Computed values

Task: estimate the HSE06+D3 result for BSeCl (space group Amm2) (+1% [010] uniaxial strain) (remark: without LO-TO splitting).
Answer: highest phonon wavenumber at q = 0 (without LO–TO splitting) 1014 cm-1

Task: estimate the DFT-HSE06 result for RbK4AuAs2 (rubidium potassium gold arsenide) (space group R-3m).
Answer: calculated electronic band gap 1.4 eV

Q: What does HSE12s give for GaB4P4Sb (space group Imm2)?
A: The cell volume per atom is 14 Å3/atom.

Task: estimate the MACE-MPA-0 (machine-learned potential) result for the V-Ru-Pt-Au compound VRuPtAu (space group Pmmm) ((100) biaxial strain, ε = -3%).
Answer: cell volume per atom 15 Å3/atom

Task: estimate the r²SCAN+D3(BJ) result for the Nb-Ag compound Nb5Ag (space group Cmmm) (-3% [100] uniaxial strain).
Answer: cell volume per atom 17 Å3/atom

Task: estimate the OFR2 result for C40 tantalum digermanide.
Answer: calculated electronic band gap 0.0 eV
Experimentally, TaGe2 (P6422) has a band gap of 0 eV (C40, a metal, no gap).

Q: What does TM give for La2Ag2SbP (space group P-6m2) (remark: doubtful: it includes the strain energy of another functional's geometry)?
A: The formation energy is -0.8 eV per atom.

Task: estimate the DFT-r2SCAN result for Ca2RuZn3 (space group R-3m).
Answer: unit cell dimension a 5.436 Å, lattice parameter c 13.07 Å, theoretical density 5.623 g/cm³, average nearest-neighbour interatomic distance 2.826 Å and mean separation ⟨d⟩ between calcium and its 16 closest neighbors 3.203 Å

Task: estimate the N12 result for CsKIn2O2 (cesium potassium indium oxide) (space group Cm).
Answer: cell volume per atom 26 Å3/atom

Task: estimate the DFT-PBEsol result for the V-Mo compound V3Mo5 (space group P4/mmm).
Answer: lowest ω_opt(Γ) (< 0 if imaginary) 70.19 cm-1

Q: What does GLLB-SC give for BeCd2S3 (beryllium cadmium sulfide) (space group I-4m2)?
A: The calculated minimum direct energy gap is 3.031 eV.

Task: estimate the SevenNet-0 (machine-learned potential) result for Pd3LiAg2O6 (palladium lithium silver oxide) (space group P2/m).
Answer: GH 23.91 GPa, Young's modulus E in the Hill approximation 66.58 GPa, ν_VRH 0.392, polycrystalline P-wave velocity 4.507 km/s, polycrystalline transverse sound velocity 1.899 km/s and elastic-constant Debye temperature TD 269.7 K

Task: estimate the GFN1-xTB (tight binding) result for ordered Ge0.625Si0.375 (space group Pm) ((001) biaxial strain, ε = +3.6%).
Answer: strain energy 25.29 meV per atom and average in-plane stress (tensile positive) 4.475 GPa

Q: What does r²SCAN+SOC give for In2Al2As3Bi (space group R3m) (remark: doubtful: it includes the strain energy of another functional's geometry)?
A: The formation energy is -0.3 eV per atom.

Q: What does DFT-PBEsol give for ilmenite-type zinc metasilicate (space group R-3) (-2.25% [1-100] uniaxial strain)?
A: The lowest ω_opt(Γ) (< 0 if imaginary) is 141.9 cm-1.

Task: estimate the DFT (LDA) result for NbRhPb (space group F-43m).
Answer: direction-averaged hole mass mh (harmonic mean) 0.400 m_e, GH 58.44 GPa, Young's modulus E in the Hill approximation 157.2 GPa, elastic stiffness coefficient c11 248.3 GPa and elastic stiffness coefficient c12 130.1 GPa